Computed values

With r2SCAN with HSE06 band edges, we obtain for a missing K atom in moskvinite KNa₂YSi₆O₁₅ (remark: further charges may be stable) a PL band width W(300 K) for electron capture by the 0 state of 0.87 eV. Calculations on a neutral missing O atom in LiNb₃O₈ (P2₁/c) (site 4e at 0.15 0.07 0.45, O-rich) with r²SCAN yield a formation energy before geometry optimization of 5.97 eV and a net magnetic moment change Δμ of 0.0 Bohr magnetons. Calculations on a C substitutional on P in orthorhombic SiP₂ (Pbam) (site 4h at 0.04 0.88 0.5) with HSE yield a trap level E_t − E_v (0/-) of 0.67 eV and a trap depth E_c − E_t (0/-) of 1.20 eV. With r2SCAN with HSE06 band edges, we obtain for a Dy substitutional on Tl in Li₅TlO₄ (P4₂/nmc) a PL band width W(300 K) for electron capture by the +1 state of 0.65 eV. Calculations on a Ti substitutional on Ta in Ag₂Ta₄O₁₁ (R3̄c) (site 18e at 0.36 0 0.25) with r2SCAN with HSE06 band edges (remark: further charges may be stable) yield a zero-phonon transition energy for electron capture by the q = 0 defect of 3.25 eV, a Franck–Condon shift for electron capture at charge 0 of 0.96 eV, an average phonon energy for electron capture in charge state 0 of 55 meV, a Huang–Rhys factor S (lower bound, electron capture, q = 0) of 17.5, a classical CC-diagram barrier to nonradiative electron trapping by a defect of charge 0 of 1.37 eV and an emission maximum assuming radiative electron capture by a center of charge 0 of 2.29 eV. With HSE, we obtain for interstitial Sr in Ba₂SrSeO₆ (Fm3̄m) (remark: further charges may be stable) a trap level E_t − E_v (2+/0) of 2.59 eV and a trap depth E_c − E_t (2+/0) of 1.98 eV. Calculations on the (0001) surface of AgF (P63/mmc) (ending in half a plane of F over Ag, from the bulk band edges) with HSE yield an IP of 8.19 eV. With PBE0, we obtain for a defect pair of an As substitutional on Si and a missing Si atom in α-quartz SiO₂ (remark: As_Si–v_Si(-1) has rearranged away from the named sites; the host may rearrange around As_Si–v_Si(-1); As_Si–v_Si(-3) may not be converged) a trap level E_t − E_v (-/3-) of 5.57 eV. With HSE, we obtain for Cl on O's site next to N on O's site in monoclinic ZrO2 (P21/c) (remark: Cl_O–N_O(+6) may not be converged; shallow levels aren't counted) a most positive stable charge state of 6 e. With r2SCAN with HSE06 band edges, we obtain for an O substitutional on P in BeZnSi₂P₄ (I4̄) a ZPL (h⁺ capture at q = 0) of 1.39 eV, a reorganisation energy λ for hole capture by a centre of charge 0 of 1.07 eV, an average phonon energy for hole capture in charge state 0 of 23 meV, a lower limit of the Huang-Rhys parameter for hole capture at q = 0 of 46.4 and a classical hole capture barrier from the configuration coordinate diagram (initial charge 0) of 0.02 eV. Calculations on a random substitutional alloy of ZnTeS (S fraction 0.889) (F4̄3m) with HSE yield a calculated energy band gap of 2.76 eV. Calculations on a missing Te atom in Cu₂Al₂TeS₃ (C2) with r2SCAN with HSE06 band edges yield a trap level E_t − E_v (2+/0) of 0.79 eV, a trap depth E_c − E_t (2+/0) of 1.59 eV, a trap level E_t − E_v (0/-) of 1.70 eV, a trap depth E_c − E_t (0/-) of 0.68 eV, a trap level E_t − E_v (-/2-) of 2.04 eV and a trap depth E_c − E_t (-/2-) of 0.34 eV. Calculations on a (111) slab of Mn₃Pt (P4̄m2) (terminated by Mn₃Pt over Mn₃Pt) with r²SCAN yield a directionally averaged tensile surface stress of 1.2 N/m. With r²SCAN, we obtain for the (001) surface of Cs2WO4 (Pnma) (ending in O over CsWO) a calculated band gap energy at the crystal face of 4.63 eV. Calculations on a missing O atom in Bi₂CuSbO₆ (P2₁/c) (site 4e at 0.33 0.72 0.44, in the growth that favours it most) with r2SCAN with HSE06 band edges (remark: further charges may be stable) yield a ΔE_f(q = +2) with the Fermi energy at the VBM of -0.74 eV and a ΔE_f(q = 0) with the Fermi energy at the VBM of 1.52 eV. With HSE, we obtain for a (111) slab of cubic Rb₂S (terminated by Rb over S, from the bulk band edges) an IP of 3.42 eV. Calculations on a random alloy of AgGaTe1.5S0.5 (I-42d) with r2SCAN+rVV10 yield a mean atomic volume of 27.6 Å^3/atom. Calculations on a C substitutional on O in Lu₂WO₆ (P2₁2₁2₁) (site 4a at 0.18 0.64 0.82, in the growth that favours it most) with r2SCAN with HSE06 band edges (remark: further charges may be stable) yield a ΔE_f(q = -2) with the Fermi energy at the VBM of 11.19 eV. With HSE, we obtain for a Ni substitutional on Pb in Pb₂B₂O₅ (P1) (site 1a at 0.75 0.49 0.17) (remark: further charges may be stable) a trap level E_t − E_v (2+/0) of 0.12 eV, a trap depth E_c − E_t (2+/0) of 3.64 eV, a trap level E_t − E_v (0/-) of 3.24 eV and a trap depth E_c − E_t (0/-) of 0.53 eV. Calculations on a (011̄5) slab of GdCuO₂ (R3̄m) (terminated by a half layer of GdO₂ over Cu, from the bulk band edges) with HSE yield an electron affinity of 2.01 eV. Calculations on interstitial Cu in chalcopyrite CuInSe₂ (I4̄2d) with r2SCAN with HSE06 band edges yield a trap level E_t − E_v (+/0) of 0.75 eV and a trap depth E_c − E_t (+/0) of 0.01 eV. With r2SCAN with HSE06 band edges, we obtain for interstitial H in CaSe2O5 (Pbca) a trap level E_t − E_v (+/0) of 2.50 eV, a trap depth E_c − E_t (+/0) of 2.41 eV, a trap level E_t − E_v (0/-) of 3.12 eV and a trap depth E_c − E_t (0/-) of 1.78 eV. Calculations on a Zr substitutional on Nd in PbFCl-type NdSF (in the growth that favours it most) with r2SCAN with HSE06 band edges (remark: further charges may be stable) yield a defect formation enthalpy with the Fermi energy at midgap of 0.19 eV. With r2SCAN+U+rVV10, we obtain for the (0001) surface of CoBr2 (P-3m1) (ending in Br over Co) an E_surf of 0.12 J/m^2.